Simulation summary

Fe2Pt2Pd5 in C2/m, spins alternating (110) planes by DFT (PBEsol) → magnetization M 0.0 μ_B/atom
CeSeF in P63/mmc, on the lattice of CeSF by PBEsol+SOC → magnetization M 0.3 μ_B/atom
Co3 Fe1 Pd3 in No. 44, at 4 GPa by DFT-LDA → magnetization M 1.3 μ_B/atom
VPt2Se3Te3 in P3m1 by v2-sregTM → magnetization M 0.2 μ_B/atom
corundum-type V2O3, at 6 GPa by r2SCAN meta-GGA → magnetization M 0.8 μ_B/atom
Li1 O6 Ru1 Sc2 in No. 12 by DFT (PBEsol) → magnetization M 0.3 μ_B/atom
TiIrO3 in R-3m by PBEsol+U → magnetization M 0.2 μ_B/atom
I3 Mn1 in No. 193, up-up-down-down spin configuration by rev-vdW-DF2 → magnetization M 0.0 μ_B/atom